Simulation summary

gaseous WH6⁻, doublet, anion of: tungsten hexahydride by ωB97X-D3(BJ) -> shortest W–H bond length (central atom to ligand) 1.737 angstrom, largest W–H separation between centre and ligand 1.783 angstrom, narrowest H–W–H angle 67 deg, θ_max(H–W–H) 150 deg